Simulation summary

Ga3≡N• dangling bond near the Al₂SiO₅/GaN(0001) interface, 1.1 Å into the GaN from interface 2, the N face, (000-1), of GaN against Al2SiO5, total charge +1, reaction: among the atoms of N-H + H on an anion, a step that breaks N-H, Al-O, O-H, O-Al, Al-O and Al-O and forms N-H, Al-O, O-Al, Al-O, O-Al and O-H by r2SCAN + transition-state theory with a kT/h prefactor (remark: one path at one site in one model; a more direct path may be much lower; an end point may not be fully relaxed; more than one step, with one saddle converged; not checked against measurements) => log10(k_reverse [s⁻¹]) at 125 °C, incl. ZPE -15.2, log10(k_reverse [s⁻¹]) at 400 °C, incl. ZPE -3.5
restructured clean β-Ga₂O₃(010) after O-to-Cl exchange of 7.3 O nm⁻² at 2 Cl per O removed, 1.37 nm² cell by r2SCAN+rVV10 (remark: a rebuilt layer, which a real surface needn't reach; from a provisional projection) => mean Cl-Ga ICOHP for added Cl bonded to 2 Ga -4.41 eV, mean Cl-Ga bond order (ICOBI) for added Cl bonded to 2 Ga 0.54
β-Si3N4(0001) with 6.0 OH and 6.0 NH per nm², reaction O-[C4H12NSi]* + Hf(NMe2)4 → O-Hf(NMe2)3* + [C4H12NSi]NMe2 (Hf(NMe2)4 = tetrakis(dimethylamido)hafnium) at a full inhibitor layer of bis(dimethylamino)dimethylsilane (bound by SiMe2(NMe2)2 + H* → SiC4H12N* + C2H7N; 2.0 per nm²), 1.50 nm² cell, gas at 10 Pa by transition-state theory on HSE06-D3(BJ)//r2SCAN+rVV10 (remark: not checked against measurements; from a constrained structure, not a true saddle; the final products' energy is unknown; the slab has a lower form; with estimated vibrations) => log10(r_net / s⁻¹) per site at 150 °C, competing reactions neglected -39.7, log10(r_net / s⁻¹) per site at 250 °C, competing reactions neglected -32.7, log10(r_net / s⁻¹) per site at 350 °C, competing reactions neglected -27.9
diamond-cubic Ge (space group Fd3̄m, #227), V_Ge, at the measured lattice, charge -3, spin 1/2, about C1 symmetry, nucleus: Ge with 4 Ge at 2.46 to 2.54 Å, 5.57 Å from the atom with the most spin by PBEsol on HSE06 geometries (remark: probably depends on the cell's size; sensitive to the k-mesh) => Voronoi spin population of the atom 0.048 electrons
RuOF₄ adsorbed on the Ru(0001) surface by optB88-vdW//rev-vdW-DF2 (remark: the same calculation in rev-vdW-DF2 missed its lab check) => adsorption energy E_ads (negative = bound) -4.69 eV, ΔE_form (ref. Ru(s), HF(g), H₂O(g), H₂(g)) -0.32 eV
zincblende AlAs, Mo_Al, charge +1, 2 unpaired electrons, no free-carrier scattering, 1e20 defects/cm³ by PBEsol (partly with r2SCAN force constants) + T-matrix and Boltzmann transport (remark: the same calculation in r2SCAN missed its lab check on dopants that give free carriers; leaves out scattering by the defect's spin or reorientation) => LTC at 300 K with the defect modelled solely by its mass difference ΔM 40.7 W/mK
amorphous In-Ga oxide (In:Ga = 3:1), In atom (bonded to 5 O; 3.95 Å from the defect) at an O vacancy holding one H (charge +1; as H on metal; the missing O was bonded to 3 In; nearest metals In at 2.0 Å, In at 2.1 Å, In at 2.2 Å, In at 3.7 Å and In at 3.7 Å) by LAK on r2SCAN geometries (remark: such values missed their lab check, which had only other elements; a learned potential made the glass) => indium-115 quadrupolar coupling C_Q 176 MHz
Al₃Sc (space group Pm3̄m, #221), coherent twin interface on the (111) plane, under 2% tensile biaxial strain in the plane by r²SCAN (remark: not checked against measurements) => planar fault energy 32.0 mJ/m²
wurtzite Zn0.67Mg0.33O with La on 12.5% of the cation sites and compensating vacancies on 6.25% of the cation sites, stress-free, one quasi-random Zn23Mg16La6O48 cell by r2SCAN+rVV10 => V per cation 24.57 Å³, axial ratio c/a 1.545, mean wurtzite u value 0.4106
H-doped Σ13 (510)[001] symmetric tilt grain boundary of bcc Mo, 1.32 solute atoms per nm² by r²SCAN (remark: this method missed its lab check) => minimum segregation energy over all sites, relative to the most stable bulk Mo site (negative if bound) -1.00 eV
gas-phase ligand exchange TiCpCl3 + Al(CH3)3 → Ti(CH3)CpCl2 + Al(CH3)2Cl by CCSD(T)//ωB97X-D3(BJ) (remark: not checked against measurements) => reaction enthalpy ΔHr (298 K) -11.1 kJ/mol
H:Si(001)-2×1, reaction Si2Cl6(g) + H* → SiCl3* + SiHCl3(g) (exchange with a surface group; the two bonds swap partners) at a surface Ge atom next to Si, 2.36 nm² cell by r2SCAN+rVV10 => final-state Si–Ge bond length (new bond) 2.37 Å
clean Si(001) 2×1, reaction 2 Bi (top layer) → Bi2(g) + a dimer vacancy (desorption of a group V dimer) at the two atoms of one dimer (bare Bi and bare Bi), 2.36 nm² cell by rev-vdW-DF2//r2SCAN+rVV10 (remark: not checked against measurements; its electronic state is in doubt) => energy change of reaction, final state = separated products 5.10 eV
Ca₇Tl₃N₂ (space group Cmmm, #65), r2SCAN structure, axes c < a < b by LAK + Boltzmann transport with a constant mean free path (remark: not checked against measurements) => three-axis average of the transverse orbital MR at a field-mean free path product of 100 T nm 3.0 %, three-axis average of the transverse orbital MR at a field-mean free path product of 1000 T nm 49 %, longitudinal Lorentz-force magnetoresistance Δρ/ρ0 (three-axis mean, B × mean free path = 100 T nm) 0.66 %, longitudinal Lorentz-force magnetoresistance Δρ/ρ0 (three-axis mean, B × mean free path = 1000 T nm) 6.8 %
Cu (3 3 1) (space group Fm3̄m, #225), unreconstructed, vicinal to (111) by RPBE on rescaled PBEsol geometries (remark: not checked against measurements) => surface formation energy 1.27 J m-2; vs measured: Cu (Fm-3m): mean surface energy 1.67 J/m²
cubic diamond (C), Hᵢ–Cᵢ pair, charge -1, Cs symmetry, local vibrational mode: the highest of 7 found about its light atoms, mainly a stretch of C-H by PBEsol at r2SCAN's lattice => harmonic vibrational frequency 3649 1/cm